Ni(NO3)3 (Ima2) by r²SCAN+U (remark: metallic, and in good metals electrons carry most of the heat) → bulk/shear modulus ratio 3.25, P-wave velocity V<sub>P</sub> 4.22 km s⁻¹, shear sound velocity 1.97 km s⁻¹, mean sound speed 2.22 km s⁻¹, Θ<sub>D</sub> 263 K, κ<sub>min</sub> 0.72 W/(m·K)
BaPd<sub>3</sub>Al<sub>2</sub> (P6/mmm) by r2SCAN → Drude plasma frequency 4.63 eV, rms band velocity at the Fermi level 8.19 ×10⁵ m/s, λ × ρ<sub>0</sub> 21.2 ×10⁻¹⁶ Ω m², plasma frequency along the direction where it is lowest 2.36 eV, ħω_p (max) 7.29 eV, ρλ along the most favorable axis 9.39 ×10⁻¹⁶ Ω m²
Ag<sub>2</sub>Zn<sub>5</sub> (R-3m) by r2SCAN → mean Bader charge on silver atoms -0.26 e, mean Bader charge on zinc atoms 0.10 e
TiV<sub>2</sub>C<sub>3</sub> (C2/m) by r2SCAN → intensity reflection coefficient at 450 nm 53 %, intensity reflection coefficient at 550 nm 49 %, intensity reflection coefficient at 633 nm 46 %, intensity reflection coefficient at 650 nm 45 %
Fe<sub>2</sub>NiPt<sub>3</sub> (P4/mmm) by r2SCAN → mean Bader charge on iron atoms 0.78 e, mean Bader charge on nickel atoms 0.39 e, mean Bader charge on platinum atoms -0.65 e
Zr3Ge (I-4) by r2SCAN → formation energy from the elements -0.58 eV per atom
CoAlOsO<sub>6</sub> (P-31c) by r²SCAN+U → distance between the nearest aluminum and oxygen atoms 1.89 angstrom, distance between the nearest osmium and oxygen atoms 1.89 angstrom, distance between the nearest cobalt and oxygen atoms 2.09 angstrom
Sc5Cu4Ga (P4/mmm) by r2SCAN → spectral extent of optical hyperbolicity 0.00 eV, average interband contribution to Im(ε) in the 800–2500 nm range 21